{"formula": "GaP", "case": "substitutional Cr impurity at the Ga site (CrGa), charge 0, spin 3/2, about C3v symmetry, nucleus: Ga with 4 P at 2.36 to 2.38 Å, 3.83 Å from the atom with the most spin, mean of 6 alike", "xc": "DFT-HSE06", "remark": "the isotropic part lacks core polarization", "smallest-magnitude principal value of the ⁶⁹Ga hyperfine tensor [MHz]": 20.0, "intermediate-magnitude principal value of the ⁶⁹Ga hyperfine tensor [MHz]": 20.3, "⁶⁹Ga principal hyperfine coupling constant (largest in magnitude) [MHz]": 21.9}
{"formula": "V at the Σ9 (114)[1-10] symmetric tilt grain boundary in bcc Mo", "case": "one solute atom per 0.84 nm²", "xc": "RPBE", "remark": "only its sign in r2SCAN was checked against measurements", "Rice-Wang embrittlement energy per solute atom, signed negative for embrittlers and positive for cohesion enhancers, solute not redistributed after cleavage [eV]": 0.28}
{"formula": "AsIn", "case": "substitutional Be impurity at the In site (BeIn), in the q = -1 charge state", "xc": "PBEsol (partly with r2SCAN force constants) + T-matrix", "remark": "not checked against measurements; the defect's scattering is probably a little low; a charged defect's resonance can depend on the cell's size; the host's gap nearly or wholly closes in this functional", "lowest resonant phonon-scattering frequency, sharp or broad, from the scattering phase shifts [THz]": 2.4}
{"formula": "hydroxylated monoclinic HfO2(-111), with 2.3 terminal OH and 2.3 bridging OH per nm²", "case": "N atom (in C12H29N3Ta; bonded to 2 C and Ta) of the adsorbed product of the step O-H* + Ta(NtBu)(NEt2)3 → O-Ta(NtBu)(NEt2)2* + HNEt2, coverage 0.76 per nm²", "xc": "HSE06 ΔSCF on r2SCAN+rVV10 geometries", "remark": "its lab check passed, but had no case like this; the product may have lower forms", "EB(N 1s) (adsorbate-free surface E_vac = 0, calibrated to one experimental line) [eV]": 403.06}
{"formula": "Si", "case": "pair made of substitutional Au and Cr in an interstitial position (Au_Si–Crᵢ), total magnetization (μB): 2 for q = +1, 3 for q = 0", "xc": "DFT-HSE06", "remark": "may be a broken-symmetry spin state; from an extrapolated curve; such barriers missed their lab check, and real ones can be far lower", "classical barrier for electron capture at charge state +1 (configuration-coordinate diagram) [eV]": 1.90}
{"formula": "amorphous In-Ga-Zn oxide (In:Ga:Zn = 1:1:2)", "case": "O atom (bonded to 2 In and 2 Zn; 3.69 Å from the defect) at an O vacancy holding two H (charge +2; as one H on metal and a hydroxyl; the missing O was bonded to 1 In, 1 Ga and 2 Zn; nearest metals Zn at 2.0 Å, Zn at 2.0 Å, In at 2.2 Å, Ga at 2.4 Å and Zn at 3.4 Å)", "xc": "DFT-r2SCAN", "remark": "not checked against measurements; a learned potential made the glass; without the cell's charged background, about 0.2 eV higher per unit of positive charge; with the core hole its sign may differ", "initial-state O 1s core-level binding energy shift relative to the O average in the defect-free film [eV]": 0.02, "O 1s BE shift (initial state only, same atom, defective minus pristine) [eV]": 0.21}
{"formula": "Ta2N", "sg": "P-31m", "case": "B migration by the interstitial mechanism, at rest B takes a site of N and pushes that atom out", "xc": "r2SCAN+rVV10 on rescaled r2SCAN geometries", "remark": "not checked against measurements; the lowest interstitial has a host atom off its site, which may take a high barrier to reach; in the undisturbed crystal it would dissolve less, bind to vacancies more strongly and perhaps move faster; reaching this path from the most stable site may cost more", "Em (3D diffusion, without ZPE) [eV]": 3.61, "energy barrier to diffusion in 3D with zero-point vibrational energy from r2SCAN [eV]": 3.55}
{"formula": "GaN", "case": "Ir in an interstitial position (Irᵢ), charge +2, spin 1/2, about Cs symmetry, nucleus: N with 1 Ir at 1.74 Å and 2 Ga at 1.90 to 2.12 Å, 1.74 Å from the atom with the most spin", "xc": "PBEsol on HSE06 geometries", "remark": "this charge is never the stable one; the sign means little, as η is near 1", "¹⁴N nuclear quadrupole coupling constant [MHz]": -2.31}
{"formula": "ZrF₄(100) in the β phase", "case": "ligand transfer F* + Ga(NMe2)3 → NMe2* + GaF(NMe2)2, which hands NMe2 to a top Zr atom (originally bonded to 6 F), periodic surface cell, 1.54 nm² in area", "xc": "HSE06-D3(BJ)//r2SCAN+rVV10", "remark": "not checked against measurements", "E_ads before reaction (negative = bound) [eV]": -1.79, "energy of reaction between the separated reactants and the separated products [eV]": -0.12, "reaction energy before product desorption, relative to the separated reactants [eV]": -1.23, "desorption energy of the gaseous reaction product [eV]": 1.10}
{"formula": "an extra S atom in amorphous WSi2", "case": "in one cell, at the highest saddle of the easiest endless path, with nearby atoms Si 2.11, Si 2.13, W 2.31 Å away", "xc": "DFT-r2SCAN", "remark": "a learned potential made the glass", "lowest (imaginary) vibrational frequency of S in the frozen host, of three modes [cm^-1]": 102, "median of the three sulfur vibration frequencies in the frozen-host approximation [cm^-1]": 354, "vibrational frequency ν_max of S (highest of 3 modes, fixed host) [cm^-1]": 461}
{"formula": "single Na atom adsorbed on Cu(110)", "xc": "r2SCAN+rVV10", "remark": "this method missed its lab check on barriers", "surface migration energy by the hopping mechanism, easiest direction [eV]": 0.046, "hopping diffusion barrier along the second easiest direction [eV]": 0.400, "exchange diffusion barrier with a surface atom [eV]": 0.784}
{"formula": "W substituting for Ni at the coincidence interface of NiAl(110) with O-terminated α-quartz SiO2(0001)", "case": "one solute atom per 1.74 nm², matched at 15:8 surface cells, rotated by 30°, SiO2 strained by 2.9% and 0.8%", "xc": "RPBE", "remark": "not checked against measurements; an idealized interface, with no sites tried inside the SiO2; the partner has distorted", "solute binding energy at the most stable site relative to a substitutional site in bulk NiAl, negative if bound [eV]": -1.10}
{"formula": "gaseous SbCl2(NEtMe)", "case": "name: dichloro(ethylmethylamido)antimony", "xc": "ωB97X-D3(BJ)", "Hirshfeld charge q(Sb) [e]": 0.47, "least positive chlorine partial atomic charge (Hirshfeld) [e]": -0.21, "most positive Hirshfeld charge on a single Cl atom [e]": -0.18, "Hirshfeld group charge of the methylethylamido (NMeEt) ligand [e]": -0.07}
{"formula": "Hf", "sg": "#194", "case": "F diffusing interstitially, along the fastest diffusion direction, nearly isotropic", "xc": "r2SCAN + harmonic transition-state theory", "remark": "not checked against measurements", "common logarithm of the diffusion constant in m² s⁻¹ at 100 °C": -26.3, "common logarithm of the diffusion constant in m² s⁻¹ at 400 °C": -17.5, "common logarithm of the diffusion constant in m² s⁻¹ at 800 °C": -13.4, "activation energy for diffusion from the Arrhenius slope at 400 °C [eV]": 1.47, "log10 of the diffusion pre-exponential factor D0 (m²/s) at 400 °C": -6.5}
{"formula": "rock salt PbSe", "sg": "#225", "case": "substitutional Al impurity at the Pb site (AlPb), Δμ_Al = 0 eV, Δμ_Pb = 0 eV, relative to the elemental phases", "xc": "r2SCAN+rVV10 with HSE06 band edges", "remark": "not checked against measurements", "defect formation energy at the valence band maximum (q = +1) [eV]": -0.33, "defect formation energy with EF halfway between the VBM and CBM [eV]": 0.03}
{"formula": "O-vacancy defect close to the Al₂O₃ (amorphous)/SnO(001) heterointerface", "case": "6.1 Å inside amorphous Al₂O₃ from interface 2, site coordinated by 3 Al, Fermi level at the valence band maximum of SnO, relative to O₂ molecules", "xc": "r2SCAN+rVV10", "remark": "one site in one model; not checked against measurements", "formation energy, charge state +1 [eV]": 6.55}